Calculated properties

Task: estimate the PBEsol+D3 result for AlIn3O6 (R3).
Answer: In2O3–Al2O3 mixing energy (R-3c endmembers as reference) 34.53 meV/atom

Task: estimate the RPBE result for AlInO3 (R3c) (remark: doubtful: it includes the strain energy of another functional's geometry).
Answer: In2O3–Al2O3 mixing energy (R-3c endmembers as reference) 57.31 meV/atom